optB88-vdW//rev-vdW-DF2 run on the reaction CCHCC* → CHC* + C2* on Mo(110) (remark: the same calculation in rev-vdW-DF2 missed its lab check) finished: activation energy from the adsorbed reactant = 0.34 eV
rev-vdW-DF2 run on surface reaction CH3C(C)O_ads → CH2C(C)O_ads + H_ads on single-crystal Ru(10-15) (remark: this method missed its lab check) finished: activation energy from the adsorbed reactant = 0.33 eV